Calculated properties

a-InGaZnO4 (cooling rate 3 K/ps), O atom (bonded to 1 Ga and 2 Zn; to 1 Ga and 3 Zn without the defect; 1.93 Å from the defect) at interstitial H (charge +1; as a hydroxyl; nearest metals In at 2.6 Å, Zn at 2.6 Å, In at 2.6 Å, Ga at 2.7 Å and Zn at 2.9 Å) by r²SCAN (remark: not checked against measurements; a learned potential made the glass; includes a lasting rearrangement of the glass; without the cell's charged background, about 0.2 eV higher per unit of positive charge; with the core hole its sign may differ) => initial-state O 1s binding-energy shift (relative to its element's mean in the defect-free film) -0.17 eV, initial-state O 1s binding-energy shift (relative to the same atom without the defect) -0.51 eV